LDA gives polar orthorhombic (Pca21) Hf0.5Zr0.5O2 with Ge on 6.25% of the cation sites ((001) film at -2% biaxial strain, one quasi-random Hf15Zr15Ge2O64 cell, single domain, axis 1 the long one and 3 along the polarization as counted from fluorite) (remark: not checked against measurements) an elastic modulus C44 of 89 GPa, an elastic modulus C55 of 95 GPa and an elastic modulus C66 of 142 GPa. r2SCAN gives oxygen vacancy (V_O) in amorphous indium zinc oxide with In:Zn = 1:3 (Fermi level at the conduction band minimum, against ½O2) (remark: a learned potential made the glass; not checked against measurements) a standard deviation of the defect formation energy across sites (q = +2) of 0.62 eV. RPBE gives Zr substituting for Al at the Σ9 (221)[1-10] symmetric tilt grain boundary in CsCl-type NiAl (one Zr atom per 0.25 nm² of boundary, pulled along its normal at 0 K with the lateral lattice held, 56-site bicrystal 4.0 Å across at its narrowest with boundaries 14 Å apart, strain counted from the clean bicrystal's length, tension positive) (remark: a lower structure of the boundary may exist) a normal stress at 0% elongation of -3.3 GPa, a normal stress at 3% elongation of 3.2 GPa, a normal stress at 6% elongation of 8.4 GPa, a normal stress at 9% elongation of 12.2 GPa, a normal stress at 12% elongation of 14.6 GPa and a normal stress at 15% elongation of 16.0 GPa. r2SCAN gives an In atom (bonded to 5 O; 3.47 Å from the defect) at interstitial H (charge -1; as H on metal; nearest metals Zn at 1.7 Å, In at 1.9 Å, Zn at 2.3 Å, In at 2.7 Å and In at 3.3 Å) in amorphous In-Ga-Zn oxide (In:Ga:Zn = 3:1:1) (remark: such values missed their lab check, which had only other elements; a learned potential made the glass; usually not the lowest form at this charge; includes a lasting rearrangement of the glass) a C_Q(¹¹⁵In) of 203 MHz and an electric field gradient asymmetry parameter of 0.85.